Computed values

[r2SCAN] SrTiBr6 in R-3m, #166: static dielectric constant = 6.0
[r2SCAN] ordered MgSn0.5Ge0.5N2 in I-4, #82: static dielectric constant = 9.2